DFT results

Q: What does HSE06 on r2SCAN geometries give for an O atom (bonded to 2 In and 1 Ga at 1.83 to 2.11 Å) in low-density amorphous structure of InGaZnO4 at 5.53 grams per cubic centimetre (non-defective cell, melt-quench realization 7) (remark: such values missed their lab check; a learned potential made the glass)?
A: The quadrupole coupling C_Q of ¹⁷O is 4.84 MHz.